Computed values

When orthorhombic zirconium titanium nitride ZrTi7N8 [#65] is calculated with DFT-PBEsol, the DOS near EF (about ±0.4 eV) is 0.404 states/eV per atom. We ran DFT (LDA) on monoclinic NbW2S5Te [#8] and found that its DOS near EF (about ±0.4 eV) is 0.406 states/eV per atom.